Computed values

| compound | space group | method | result |
|---|---|---|---|
| C8H16Cl3N4S2Sb | P-1 | r2SCAN+rVV10 | mean Bader charge on nitrogen atoms -1.30 e; mean Bader charge on hydrogen atoms 0.16 e; mean Bader charge on antimony atoms 1.47 e; mean Bader charge on carbon atoms 0.47 e; mean Bader charge on sulfur atoms -0.22 e; mean Bader charge on chlorine atoms -0.69 e |
| Pd3Cu5 | Cmmm | r2SCAN | mean Bader charge on palladium atoms -0.31 e; mean Bader charge on copper atoms 0.19 e |
| Pd15AuSn4 | P4/mmm | r2SCAN | mean Bader charge on palladium atoms -0.22 e; mean Bader charge on gold atoms -0.19 e; mean Bader charge on tin atoms 0.89 e |
| Na3Y2AcTe6 | C2/m | r2SCAN+rVV10 | mean Bader charge on sodium atoms 0.86 e; mean Bader charge on yttrium atoms 1.89 e; mean Bader charge on actinium atoms 1.90 e; mean Bader charge on tellurium atoms -1.37 e |
| C6H11Cl13N2Zn6 | C2 | r2SCAN+rVV10 | mean Bader charge on nitrogen atoms -1.33 e; mean Bader charge on hydrogen atoms 0.09 e; mean Bader charge on zinc atoms 1.18 e; mean Bader charge on carbon atoms 0.43 e; mean Bader charge on chlorine atoms -0.61 e |
| K2Pu3O8(TeO3)2 | P-1 | r2SCAN+U | mean Bader charge on potassium atoms 0.89 e; mean Bader charge on plutonium atoms 2.77 e; mean Bader charge on tellurium atoms 2.37 e; mean Bader charge on oxygen atoms -1.06 e |
| CuSO4 | Pnma | r2SCAN | mean Bader charge on copper atoms 1.36 e; mean Bader charge on sulfur atoms 4.08 e; mean Bader charge on oxygen atoms -1.36 e |
| Ag8AuF6 | P-3 | r2SCAN | mean Bader charge on silver atoms 0.56 e; mean Bader charge on gold atoms -0.14 e; mean Bader charge on fluorine atoms -0.73 e |
| SrCaOTe | P4/nmm | r2SCAN | mean Bader charge on strontium atoms 1.47 e; mean Bader charge on calcium atoms 1.54 e; mean Bader charge on oxygen atoms -1.53 e; mean Bader charge on tellurium atoms -1.48 e |
| Ce8VS17 | C2/m | r2SCAN | mean Bader charge on cerium atoms 1.97 e; mean Bader charge on vanadium atoms 1.57 e; mean Bader charge on sulfur atoms -1.02 e |
| CeIr3B2 | P6/mmm | r2SCAN | mean Bader charge on cerium atoms 1.48 e; mean Bader charge on iridium atoms -0.52 e; mean Bader charge on boron atoms 0.04 e |
| Ca2Ni2Ag | Immm | r2SCAN | mean Bader charge on calcium atoms 1.30 e; mean Bader charge on nickel atoms -0.86 e; mean Bader charge on silver atoms -0.89 e |
| W4Mo5 | I4/mmm | r2SCAN | mean Bader charge on tungsten atoms -0.09 e; mean Bader charge on molybdenum atoms 0.07 e |
| Y3BO6 | Cmc21 | r2SCAN | mean Bader charge on yttrium atoms 2.22 e; mean Bader charge on boron atoms 2.40 e; mean Bader charge on oxygen atoms -1.51 e |
| TbPtIn | P-62m | r2SCAN | mean Bader charge on terbium atoms 1.62 e; mean Bader charge on platinum atoms -1.73 e; mean Bader charge on indium atoms 0.11 e |
| CuInZrTe3 | Cmcm | r2SCAN+rVV10 | mean Bader charge on copper atoms 0.13 e; mean Bader charge on indium atoms 0.62 e; mean Bader charge on zirconium atoms 1.74 e; mean Bader charge on tellurium atoms -0.83 e |
| ScRhPd2 | P4/mmm | r2SCAN | mean Bader charge on scandium atoms 1.64 e; mean Bader charge on rhodium atoms -0.55 e; mean Bader charge on palladium atoms -0.54 e |
| Ti3FeRh2Al3 | P-62m | r2SCAN | mean Bader charge on titanium atoms 1.24 e; mean Bader charge on iron atoms -2.16 e; mean Bader charge on rhodium atoms -2.42 e; mean Bader charge on aluminum atoms 1.09 e |
| Mn(AsF6)2 | I-42d | r2SCAN+U | mean Bader charge on manganese atoms 1.73 e; mean Bader charge on arsenic atoms 3.26 e; mean Bader charge on fluorine atoms -0.69 e |
| ZnTiF6·6H2O | R-3 | r2SCAN+rVV10 | mean Bader charge on zinc atoms 1.47 e; mean Bader charge on titanium atoms 2.55 e; mean Bader charge on oxygen atoms -1.24 e; mean Bader charge on hydrogen atoms 0.64 e; mean Bader charge on fluorine atoms -0.72 e |
| stannous fluoride (SnF2) | C2/m | r2SCAN+rVV10 | mean Bader charge on tin atoms 1.61 e; mean Bader charge on fluorine atoms -0.80 e |
| CuCrF5 | C2/m | r2SCAN+U | mean Bader charge on copper atoms 1.47 e; mean Bader charge on chromium atoms 2.11 e; mean Bader charge on fluorine atoms -0.72 e |
| Y6C2PSe3 | C2/m | r2SCAN | mean Bader charge on yttrium atoms 1.83 e; mean Bader charge on carbon atoms -2.33 e; mean Bader charge on phosphorus atoms -1.94 e; mean Bader charge on selenium atoms -1.45 e |
| Y2Ag3SbSe6 | C2/m | r2SCAN | mean Bader charge on silver atoms 0.42 e; mean Bader charge on yttrium atoms 1.96 e; mean Bader charge on antimony atoms 1.02 e; mean Bader charge on selenium atoms -1.04 e |